Computed values

| crystal | space group | case | theory | remark | result |
|---|---|---|---|---|---|
| SrLaAgTe3 | Cmcm | - | r2SCAN+rVV10 | - | highest mode slope 3.0 cm-1/GPa; highest mode Gruneisen parameter 0.80; least Gruneisen parameter of modes from 50 cm-1 0.8; bulk modulus 38 GPa |
| CaBiRuO6 | P-31c | at 300 K | r2SCAN meta-GGA | - | lattice thermal conductivity within one 100 nm grain (a) 4.2 W/(m K); lattice thermal conductivity within one 100 nm grain (b) 4.2 W/(m K); lattice thermal conductivity within one 100 nm grain (c) 2.0 W/(m K) |
| AgNiCo3O8 | C2/m | - | r2SCAN+U | has imaginary modes; may be too low, without LO-TO splitting | highest phonon frequency 653 cm-1 |
| titanite-type CaSi2O5 | C2/c | at 600 K | r2SCAN meta-GGA | - | median free path (heat carriers) 11 nm; median speed (heat carriers) 4.7 km/s; median lifetime (heat carriers) 2.1 ps |
| YTaO4 (yttrium orthotantalate) | P21/c | - | r2SCAN meta-GGA | - | mean electronic permittivity 4.60; mean static permittivity 28.7; mean polar phonon 76 meV; mean phonon 45 meV |
| MgHgZn2S4 | I-42m | holes | r2SCAN + spin-orbit coupling | - | Seebeck coefficient at 600 K (doping 1e+18 per cm³) 706 μV/K; Seebeck coefficient at 600 K (doping 1e+19 per cm³) 509 μV/K; Seebeck coefficient at 600 K (doping 1e+20 per cm³) 315 μV/K; Seebeck coefficient at 600 K (doping 1e+21 per cm³) 145 μV/K |
| Ti2Ru3As2 | R3m | temperature: 300 K | r2SCAN meta-GGA | - | frequency below which heat is carried in 100 nm grains (50%) 112 cm-1; frequency below which heat is carried in 100 nm grains (90%) 195 cm-1 |
| Sr2MgSbAs | Cmc21 | - | r2SCAN+rVV10 | - | mean on site force constant (Sr) 69 N/m; mean on site force constant (Mg) 75 N/m; mean on site force constant (Sb) 87 N/m; mean on site force constant (As) 88 N/m |
| SnP2S6 | R3 | - | r2SCAN+rVV10 | - | nearest neighbours (P–S) 2.03 Å; nearest neighbours (Sn–S) 2.59 Å |
| Sc4Ti3O12 | P1 | - | r2SCAN meta-GGA | - | largest shear thickness coupling k2 7.8 %; largest clamped film e31f 1.56 C/m²; largest harvesting figure 8.1 GPa |
| SrFe(PO4)F2 | P21/c | temperature: 300 K | r2SCAN+U | - | median speed (heat carriers along the best direction) 1.4 km/s; median lifetime (heat carriers along the best direction) 0.94 ps |
| SrMn2Sb2 | P-3m1 | temperature: 300 K | r2SCAN+rVV10 | - | lattice thermal conductivity within one 100 nm grain (a) 4.4 W/(m K); lattice thermal conductivity within one 100 nm grain (b) 4.4 W/(m K); lattice thermal conductivity within one 100 nm grain (c) 3.9 W/(m K) |